Calculated properties

## K5Cl4I in C2/m, neutral K self-interstitial (K_i), 30-atom simulation cell
PBEsol+D3(BJ) results
remark: doubtful: the moment doesn't fit the electron count, so bands are partly filled on this k-mesh
net spin magnetic moment per cell: 0.556 μB
maximum site-projected spin moment: 0.006 μB

## Bi2InSbS2Te4, substitutional Zr impurity at the Bi site (ZrBi) (site 2 of 2) in a sheet, 1-in-4 replacement
r2SCAN results
remark: doubtful
net spin magnetic moment per cell: 1 μB
maximum site-projected spin moment: 0.229 μB

## ScAlN2 in P3m1, Si substituting for Al, 16.7% Si
PBE results
remark: doubtful: the moment doesn't fit the electron count, so bands are partly filled on this k-mesh
net spin magnetic moment per cell: 0.614 μB
maximum site-projected spin moment: 0.074 μB

## scandium aluminum nitride Sc7AlN8 in Cmmm, neutral Sc vacancy (VSc) (site 2 of 3), 32-atom simulation cell
LDA results
remark: doubtful
net spin magnetic moment per cell: 0.452 μB
maximum site-projected spin moment: 0.040 μB

## TiGeO4 in Cmmm, neutral Ti vacancy (VTi), 24-atom simulation cell
LAK results
net spin magnetic moment per cell: 3.969 μB
maximum site-projected spin moment: 0.645 μB

## gallium aluminum oxide GaAl3O6 in Cm, neutral Al vacancy (VAl) (site 1 of 3), 30-atom simulation cell
PBEsol results
net spin magnetic moment per cell: 3 μB
maximum site-projected spin moment: 0.764 μB

## YScSiO5 in C2, substitutional Cl impurity at the O site (ClO) (site 3 of 10), 1-in-20 replacement
r2SCAN results
net spin magnetic moment per cell: 1 μB
maximum site-projected spin moment: 0.275 μB

## Ga2B4GeP5 in Cm, mid pair
RPBE+D3 results
remark: doubtful
net spin magnetic moment per cell: 0.486 μB
maximum site-projected spin moment: 0.053 μB
pair interaction energy (negative = attractive): -0.697 eV

## xenotime yttrium orthophosphate in I4_1/amd, neutral P vacancy (VP), 36-atom simulation cell
r2SCAN results
net spin magnetic moment per cell: 5 μB
maximum site-projected spin moment: 1.150 μB

## zinc tin oxide Zn2Sn3O8 in P6_3mc, substitutional P impurity at the O site (PO) (next to 3 Sn), 1-in-16 replacement
MS2 results
net spin magnetic moment per cell: 1 μB
maximum site-projected spin moment: 0.280 μB

## Ge7Si5 in P3m1, substitutional Bi impurity at the Si site (BiSi) (site 4 of 5), 1-in-15 replacement
LAK results
remark: doubtful
net spin magnetic moment per cell: 0.370 μB
maximum site-projected spin moment: 0.037 μB

## MgSO4 in Cmcm, Cu substituting for Mg, 25% Cu
PBE results
net spin magnetic moment per cell: 0.999 μB
maximum site-projected spin moment: 0.650 μB

## rubidium manganese sulfide Rb2MnS2 in Ibam, substitutional Bi impurity at the Mn site (BiMn), 1-in-6 replacement
PBE results
remark: not the ground state
net spin magnetic moment per cell: 26 μB
maximum site-projected spin moment: 4.085 μB

## ZnS in R3m, Ga substituting for Zn (site 3 of 4), 1 in 16
PBEsol results
remark: doubtful: the moment doesn't fit the electron count, so bands are partly filled on this k-mesh
net spin magnetic moment per cell: 0.632 μB
maximum site-projected spin moment: 0.179 μB

## Al2SeS in P-6m2, neutral S-on-Al antisite (next to 1 Al and 3 Se), 72-atom cell
PBE+D3(BJ) results
remark: doubtful: the moment doesn't fit the electron count, so bands are partly filled on this k-mesh
net spin magnetic moment per cell: 0.781 μB
maximum site-projected spin moment: 0.160 μB

## corundum-type indium sesquioxide in R-3c, substitutional Zn impurity at the In site (ZnIn), 1-in-12 replacement
PBEsol results
net spin magnetic moment per cell: 1 μB
maximum site-projected spin moment: 0.125 μB

## zirconium chloronitride in R-3m, substitutional S impurity at the Cl site (SCl), 1-in-8 replacement
r²SCAN+D3(BJ) results
net spin magnetic moment per cell: 0.943 μB
maximum site-projected spin moment: 0.203 μB

## CuCrHfSe4 in P2/m, neutral Se interstitial, 28-atom cell
PBE results
remark: doubtful: the moment doesn't fit the electron count, so bands are partly filled on this k-mesh
net spin magnetic moment per cell: 11.82 μB
maximum site-projected spin moment: 3.198 μB

## yttrium aluminum nitride YAl5N6 in P3m1, substitutional Ge impurity at the Al site (GeAl) (site 2 of 5), 1-in-15 replacement
PBEsol results
net spin magnetic moment per cell: 0.920 μB
maximum site-projected spin moment: 0.149 μB

## YScSi2O7 in C2, substitutional Bi impurity at the Si site (BiSi), 1-in-6 replacement
LDA results
net spin magnetic moment per cell: 1 μB
maximum site-projected spin moment: 0.285 μB

## rubidium chromium chloride Rb3Cr2Cl9 in P6_3/mmc, substitutional Ta impurity at the Cr site (TaCr), 1-in-4 replacement
PBEsol results
remark: doubtful: the moment doesn't fit the electron count, so bands are partly filled on this k-mesh
net spin magnetic moment per cell: 7.184 μB
maximum site-projected spin moment: 2.591 μB

## Mg3In2SiO8 in P1, neutral In vacancy (VIn) (site 1 of 2), 28-atom simulation cell
PBEsol results
remark: doubtful: it relaxed to a cell whose proportions differ from the given one's by over 8%
net spin magnetic moment per cell: 3.001 μB
maximum site-projected spin moment: 0.468 μB

## HfZr3O8 in Pmm2, Nb substituting for Zr (site 2 of 2), 1 in 6
optB88-vdW results
net spin magnetic moment per cell: 0.999 μB
maximum site-projected spin moment: 0.796 μB

## MoSSe in P3m1, Br substituting for Se (site 3 of 4), 8.33% Br
PBE+D3(BJ) results
remark: doubtful
net spin magnetic moment per cell: 0.420 μB
maximum site-projected spin moment: 0.082 μB

## beta-carborundum, substitutional N impurity at the C site (NC), 1-in-16 replacement
PBEsol results
remark: doubtful
net spin magnetic moment per cell: 0.107 μB
maximum site-projected spin moment: 0.003 μB

## Mo4SSe3Te4 in P3m1, neutral Mo-on-Se antisite (site 3 of 3), 48-atom cell
r²SCAN+rVV10 results
net spin magnetic moment per cell: 2 μB

## potassium tantalum oxide in Pm-3m, substitutional As impurity at the O site (AsO), 1-in-24 replacement
rSCAN results
net spin magnetic moment per cell: 1 μB
maximum site-projected spin moment: 0.405 μB

## TiSi5C6 in P3m1, N substituting for C (site 6 of 6), 16.7% N
WC results
remark: doubtful
net spin magnetic moment per cell: 0.380 μB
maximum site-projected spin moment: 0.162 μB

## antifluorite dipotassium telluride, substitutional Sb impurity at the Te site (SbTe), 1-in-8 replacement
PBE results
remark: doubtful
net spin magnetic moment per cell: 1 μB

## Ga2Al3P4As in Cm, Pb substituting for Al (site 2 of 3), 1 in 9
r2SCAN results
remark: doubtful
net spin magnetic moment per cell: 0.127 μB
maximum site-projected spin moment: 0.015 μB

## CdCl2, Se substituting for Cl in a sheet, 1 in 24
r2SCAN results
net spin magnetic moment per cell: 1 μB
maximum site-projected spin moment: 0.487 μB

## α-lithium gallium oxide, substitutional N impurity at the O site (NO), 1-in-14 replacement
mBJ results
net spin magnetic moment per cell: 1 μB
maximum site-projected spin moment: 0.578 μB